- amorphous In-Ga-O with In:Ga = 1:2, Ga atom (bonded to 4 O; 2.61 Å from the defect) at interstitial H (charge -1; as a hydroxyl; nearest metals Ga at 2.4 Å, Ga at 2.6 Å, In at 2.7 Å, Ga at 2.9 Å and In at 2.9 Å): r2SCAN meta-GGA (remark: such values missed their lab check; a learned potential made the glass; metals trap two of the electrons, and in HSE06 such forms are almost never as stable as charge +1; includes a lasting rearrangement of the glass) gallium-71 quadrupolar coupling C_Q 20.6 MHz, electric field gradient asymmetry parameter 0.46
- amorphous In-Ga-O with In:Ga = 1:5, Ga atom (bonded to 4 O; 3.21 Å from the defect) at an O vacancy with one H 4.1 Å away (charge +1; as H on metal; the missing O was bonded to 3 Ga; the metals nearest to the vacant site are Ga at 2.2 Å, Ga at 2.6 Å, Ga at 2.9 Å, Ga at 3.1 Å and Ga at 3.1 Å): LAK on r2SCAN geometries (remark: such values missed their lab check; a learned potential made the glass) gallium-71 quadrupolar coupling C_Q 15.3 MHz
- glassy Ga2O3, Ga atom (neighbours O at 1.81, 1.85, 1.88 and 1.92 Å; nearest metal Ga at 2.99 Å; 1.99 Å from the defect) at an O vacancy (charge +2; the missing O was bonded to 3 Ga; nearest metals Ga at 2.0 Å, Ga at 2.2 Å, Ga at 2.6 Å, Ga at 3.1 Å and Ga at 3.4 Å): HSE06 on r2SCAN geometries (remark: such values missed their lab check; a learned potential made the glass) gallium-71 quadrupolar coupling C_Q 17.9 MHz, electric field gradient asymmetry parameter 0.60
- amorphous Ga-Zn-O with Ga:Zn = 5:1, Ga atom (neighbours O at 1.80, 1.81 and 1.82 Å; H at 1.66 Å; nearest metal Ga at 3.06 Å; 1.66 Å from the defect) at an O vacancy holding one H (charge +1; as H on metal; the missing O was bonded to 3 Ga and 1 Zn; nearest metals Ga at 1.7 Å, Ga at 2.1 Å, Ga at 2.3 Å, Zn at 2.8 Å and Ga at 3.5 Å): LAK on r2SCAN geometries (remark: such values missed their lab check; a learned potential made the glass) gallium-71 quadrupolar coupling C_Q 14.9 MHz, electric field gradient asymmetry parameter 0.57
- amorphous phase of In-Ga-Zn-O with 3:2:1 cation stoichiometry, Ga atom (with a share of the trapped electrons; neighbours O at 1.86, 1.87 and 1.89 Å; nearest metal In at 2.53 Å; 1.68 Å from the defect) at an O vacancy holding one H (charge -1; as H on metal; the missing O was bonded to 2 In and 1 Ga; nearest metals Ga at 1.7 Å, In at 1.8 Å, In at 2.2 Å, Ga at 3.1 Å and Ga at 3.4 Å): LAK on r2SCAN geometries (remark: such values missed their lab check; a learned potential made the glass; it may ionize in a larger cell; metals trap two of the electrons, and in HSE06 such forms are almost never as stable as charge +1) gallium-71 quadrupolar coupling C_Q -12.8 MHz, electric field gradient asymmetry parameter 0.22
- amorphous In-Ga-Zn oxide (In:Ga:Zn = 1:4:1), Ga atom (bonded to 4 O; 2.89 Å from the defect) at an O vacancy holding one H (charge +1; as H on metal; the missing O was bonded to 2 Ga and 1 Zn; nearest metals Ga at 1.7 Å, Ga at 2.2 Å, Zn at 2.7 Å, Ga at 2.9 Å and Ga at 3.5 Å): LAK on r2SCAN geometries (remark: such values missed their lab check; a learned potential made the glass) gallium-71 quadrupolar coupling C_Q -17.2 MHz
- amorphous phase of In-Ga-Zn-O with 1:3:6 cation stoichiometry, Ga atom (bonded to 4 O at 1.83 to 1.92 Å), undefected host, quenched structure no. 8: r2SCAN with semicore states (remark: such values missed their lab check; a learned potential made the glass) gallium-71 quadrupolar coupling C_Q 17.2 MHz
- amorphous Ga-Zn-O with Ga:Zn = 2:1, Ga atom (with a share of the trapped electrons; neighbours O at 1.87, 1.92 and 1.93 Å; nearest metal Ga at 2.52 Å; 1.55 Å from the defect) at an O vacancy (charge 0; the missing O was bonded to 2 Ga and 1 Zn; nearest metals Ga at 1.5 Å, Ga at 1.6 Å, Zn at 2.4 Å, Zn at 3.1 Å and Ga at 3.2 Å): r2SCAN meta-GGA (remark: such values missed their lab check; a learned potential made the glass) gallium-71 quadrupolar coupling C_Q -17.5 MHz, electric field gradient asymmetry parameter 0.79
- amorphous Ga-Zn-O with Ga:Zn = 1:1, Ga atom (bonded to 4 O at 1.79 to 1.93 Å), undefected host, quenched structure no. 3: LAK on r2SCAN geometries (remark: such values missed their lab check; a learned potential made the glass) gallium-71 quadrupolar coupling C_Q 24.6 MHz
- amorphous Ga-Zn oxide (Ga:Zn = 1:2), Ga atom (with a share of the trapped electrons; neighbours O at 1.83, 1.85 and 1.88 Å; nearest metal Zn at 2.70 Å; 1.62 Å from the defect) at an O vacancy (charge 0; the missing O was bonded to 1 Ga and 2 Zn; nearest metals Zn at 1.6 Å, Zn at 1.6 Å, Ga at 1.6 Å, Zn at 3.3 Å and Zn at 3.4 Å): HSE06 on r2SCAN geometries (remark: such values missed their lab check; a learned potential made the glass; the sign means little, as η is near 1) gallium-71 quadrupolar coupling C_Q -5.7 MHz, electric field gradient asymmetry parameter 0.99
- amorphous In-Ga-O with In:Ga = 2:1, Ga atom (bonded to 5 O; 2.91 Å from the defect) at interstitial H (charge +1; as a hydroxyl; nearest metals In at 2.5 Å, In at 2.7 Å, Ga at 2.7 Å, In at 2.7 Å and In at 2.9 Å): HSE06 on r2SCAN geometries (remark: such values missed their lab check; a learned potential made the glass) gallium-71 quadrupolar coupling C_Q 15.5 MHz
- amorphous In-Ga-Zn oxide (In:Ga:Zn = 1:3:2), Ga atom (bonded to 4 O; 2.67 Å from the defect) at interstitial H (charge +1; as a hydroxyl; nearest metals Ga at 2.4 Å, Zn at 2.6 Å, Ga at 2.7 Å, Ga at 2.9 Å and Zn at 3.0 Å): LAK on r2SCAN geometries (remark: such values missed their lab check; a learned potential made the glass) gallium-71 quadrupolar coupling C_Q 16.2 MHz